DFT results

## vacuum-separated ZrO2 (001) slab containing 6 cation layers and constructed from the monoclinic structure (space group P21/c), 2×1, no adsorbates, 1 Ta_Zr + 1 N_O / 54 Å², dopants in the outermost cation layer
r2SCAN+rVV10 results
remark: not checked against measurements
dissolution energy of monoclinic TaON in the host, releasing monoclinic ZrO2: -0.099 eV per Ta
change in vacuum-level offset upon doping (face nearer the dopants minus far face): -0.26 eV

## a free-standing (001) film of 6 cation layers cut from polar orthorhombic (Pca21) Hf0.5Zr0.5O2, polar axis c, Hf and Zr in alternate planes, 1×2 cell, with 2 × (OH⁻ added on the positive face and H⁺ added on the negative face), doped with 1 Ta for Hf and 1 N for O per 53 Å² cell, dopants in the middle layers
r2SCAN on r2SCAN+rVV10 geometries results
remark: not checked against measurements
dissolution energy of monoclinic TaON in the host, releasing monoclinic HfO2: 0.483 eV per Ta